Calculated properties

| Compound | Symmetry | Theory | Bulk modulus B [GPa] |
|---|---|---|---|
| Pt3STe3Se2 | R3 | rVV10 | 59 |
| zirconium ruthenium palladium silicide (ZrRuPdSi2) | I-4m2 | SevenNet-0 (machine-learned potential) | 169 |
| Na6OTe2 | P-3m1 | SevenNet-l3i5 (machine-learned potential) | 24 |
| Co-Mn-Fe compound Co4MnFe3 | Im-3m | PET-OMat-S (machine-learned potential) | 179 |
| Sn2In2Te5 | P-3m1 | rVV10 | 35 |
| BeAg2SnTe4 | I-42m | DFT-PBEsol | 49 |
| Mg3ZnAg2 | P4/mmm | DFT-HSE06 | 59 |
| Ba-Sr-Ca-Mg compound BaSr2Ca2Mg | I-4m2 | MACE-MPA-0 (machine-learned potential) | 14 |
| barium lanthanum oxide (BaLa2O2) | I4/mmm | MACE-MPA-0 (machine-learned potential) | 34 |
| Y-Zn-Pd compound Y2ZnPd3 | R-3m | DFT-PBEsol | 122 |
| V-W-Ir-Au compound VWIrAu | Pmmm | DFT-PBEsol | 286 |
| HgAs2 | Pna21 | DFT-HSE06 | 48 |
| ordered Sn0.125Si0.875 | R3 | PET-OMAD-S (machine-learned potential) | 70 |
| Cd3AsBr2Cl | Pm | PET-OMAD-S (machine-learned potential) | 15 |
| tantalum cobalt boride (TaCo2B2) | I4/mmm | HSE03 | 321 |
| Nb-Mo-Cu-Al compound NbMoCu2Al4 | P-4m2 | PET-OMat-S (machine-learned potential) | 135 |
| Ru-Cu compound RuCu3 | Pmmm | PET-MAD-S 1.6 (machine-learned potential) | 173 |
| copper aluminum gallium sulfide (Cu3AlGa2S6) | C2/m | DFT-PBEsol | 79 |
| Y-Au-Ni compound YAuNi | Imma | MACE-MPA-0 (machine-learned potential) | 94 |
| barium magnesium arsenide (BaMg2As2) | I4/mmm | PET-OMAD-S (machine-learned potential) | 41 |
| SnW3S7Se | P3m1 | rVV10 | 55 |
| ordered Ta2W0.5Mo0.5Ag | Amm2 | DFT-PBEsol | 208 |
| GaAl4P5 | I-4m2 | MACE-MPA-0 (machine-learned potential) | 93 |
| CN2OS2 | P212121 | rVV10 | 13 |